DFT results

Task: estimate the r²SCAN result for Sc5Zn4In in P4/mmm.
Answer: ΔHf -0.4 eV per atom

Task: estimate the r²SCAN result for IrZn8 in I4/mmm.
Answer: average QTAIM charge of Ir -1.06 e and average QTAIM charge of Zn 0.13 e

Q: What does r²SCAN give for Sr3Au3Sn2 in Cmcm?
A: The orbital-resolved DOS at EF for Sr 4d (eV⁻¹ per Sr atom) is 0.58, the orbital-resolved DOS at EF for Au 5d (eV⁻¹ per Au atom) is 0.094, the orbital-resolved DOS at EF for Sn 5s (eV⁻¹ per Sn atom) is 0.035 and the orbital-resolved DOS at EF for Sn 5p (eV⁻¹ per Sn atom) is 0.71.

Q: What does r2SCAN+U give for LaCrO₄ (lanthanum chromate(V)) in I4₁/amd, tetragonal?
A: The largest magnetic moment from the spin density integrated over an atomic sphere is 0.75 Bohr magnetons.